First-principles data

Cu₂MgSiTe₄ [I4̄2m] by r2SCAN+rVV10 -> mass density 5.23 g cm⁻³, energy above the convex hull of competing phases 25 meV per atom, atomization energy per atom 3.43 eV atom⁻¹
Tc₂P [Pnma], (101) surface by r²SCAN -> surface energy γ 2.02 J/m^2
K₂Pt₂Te [Fmmm] by r2SCAN+rVV10 -> magnetic moment per atom 0.00 μB per atom
CoSi₃P₄ [I4̄2m] by r²SCAN -> ΔE_f -0.20 eV atom⁻¹
Cu₄ZnGa₂GeS₈ [P4̄2m] by r2SCAN+rVV10 -> bulk modulus K 89 GPa
RuIr2Sn7 [I4/mmm], (111) surface by r²SCAN -> workfunction 4.23 eV
PrBi₈Fe₇(BO₃)₁₆ [R3̄] by r2SCAN+U -> ΔE_f -2.19 eV atom⁻¹
CuBe2GaTe4 [I-4] by r2SCAN+rVV10 -> modulus of rigidity 35 GPa, Young's modulus E 88 GPa
RhZnAl₂ [P4/mmm], (110) surface by r²SCAN -> surface energy γ 0.94 J/m^2
Sc₂AsS [P4/nmm] by r²SCAN -> modulus of rigidity 65 GPa, Young's modulus E 160 GPa
Cs8Cr3TeO16 [Pm] by r2SCAN+U -> mass density 4.33 g cm⁻³, energy above the convex hull of competing phases 3 meV per atom
Y6Hf7P14 [R-3], (10-11) surface by r²SCAN -> workfunction 4.15 eV
MgIn4Te4 [P-3m1] by r2SCAN+rVV10 -> crystal elongation from the Wulff construction 1, particle flatness (Wulff model) 1.06, mean surface energy of the equilibrium morphology 0.39 J/m^2, ΔE_f (5 nm particle) -0.383 eV atom⁻¹, sphericity (Wulff construction) 0.92
Sc₂MnRh [Fm3̄m] by r²SCAN -> ΔE_f -0.51 eV atom⁻¹
D019 WIr₃ [P6₃/mmc] by r²SCAN -> ΔE_f -0.37 eV atom⁻¹
Ba₃Ti₂Nb₂O₁₂ [Pn3̄m] by HSE06 -> cell volume per atom 13.3 Å³/atom
CuHgBe₂InTe₅ [C222₁], H interstitial defect (Hᵢ) by the study of a defect (r2SCAN, against HSE06's band edges) -> mid-gap defect formation energy in the most favourable chemical-potential limit 1.46 eV
Pb₁₅RhS₃₂ [I4], (103) surface by r²SCAN -> surface energy γ 0.33 J/m^2
CuV3O9 [C2/c] by r²SCAN -> magnetic moment per atom 0.00 μB per atom
Zn₂TeO₄F₂ [P4₂/mnm] by r²SCAN -> mass density 5.82 g cm⁻³, atomization energy per atom 3.66 eV atom⁻¹
P₂O₅ [P4₁2₁2] by r²SCAN -> bulk modulus K 168 GPa [observed: P2O5 (amorphous): bulk modulus = 24.8 GPa (293 K)]
Fe(SCN)₂ [C2/m] by r2SCAN+rVV10 -> modulus of rigidity 13 GPa, Young's modulus E 34 GPa
BaPb2F6 [I4/mmm] by r2SCAN+U -> mass density 6.79 g cm⁻³, energy above the convex hull of competing phases 6 meV per atom
CdZn(NH₂)F₃ [Cmc2₁], (101) surface by r²SCAN -> surface energy γ 0.36 J/m^2
ordered LuIn₀.₁₂₅Al₀.₈₇₅O₃ [P1̄] by r²SCAN -> bulk modulus K 214 GPa
Cs₃CuSi₄ [P4̄m2] by HSE06 -> computed VBM–CBM gap 1.20 eV
CrTi₁₇O₃₆ [Cm] by r2SCAN+U -> modulus of rigidity 63 GPa, Young's modulus E 172 GPa
VWHg [Pbcm] by r²SCAN -> mass density 14.04 g cm⁻³, energy above the convex hull of competing phases 304 meV per atom, atomization energy per atom 4.12 eV atom⁻¹, density of states at the Fermi level 0.49 per eV per atom
LiTlAgInS₄ [I4̄] by r2SCAN+rVV10 -> mass density 4.90 g cm⁻³, energy above the convex hull of competing phases 19 meV per atom, atomization energy per atom 3.42 eV atom⁻¹
ordered HfGe₀.₅Si₀.₅O₄ [C2/m] by HSE06 -> computed VBM–CBM gap 6.74 eV
Ac3N2 [R-3m] by r2SCAN+rVV10 -> mass density 9.12 g cm⁻³, energy above the convex hull of competing phases 27 meV per atom, atomization energy per atom 5.28 eV atom⁻¹, density of states at the Fermi level 0.63 per eV per atom
SrCu₁₆Be₇Si₈Te₃₂ [P4̄2m] by HSEsol -> ΔE_f -0.27 eV atom⁻¹